Simulation summary

Task: estimate the DFT-r2SCAN result for Mg2InRuO6 [R3, no. 146].
Answer: largest atomic magnetic moment 1.57 μ_B, spontaneous magnetization 0.00 T and energy change from FM to the most stable non-FM ordering -22.3 meV per magnetic atom